Simulation summary

scalar-relativistic LDA predicts that an isolated Na⁰–Co⁰ atom pair (zero of energy at infinitely separated atoms, lowest electronic state obtained) (remark: not checked against measurements) has an interaction energy at a separation of 1.6 Å of 1.974 eV, an interaction energy at a separation of 1.8 Å of 0.064 eV, an interaction energy at a separation of 2 Å of -0.944 eV and an interaction energy at a separation of 2.2 Å of -1.458 eV.

scalar-relativistic CCSD(T) gives an isolated Zr⁰–Pd⁰ atom pair (zero of energy at infinitely separated atoms, lowest electronic state obtained) (remark: not checked against measurements) an interaction energy at a separation of 0.9 Å of 316.9 eV, an interaction energy at a separation of 1 Å of 190.1 eV, an interaction energy at a separation of 1.1 Å of 116.0 eV, an interaction energy at a separation of 1.2 Å of 71.40 eV, an interaction energy at a separation of 1.3 Å of 43.73 eV and an interaction energy at a separation of 1.4 Å of 25.94 eV.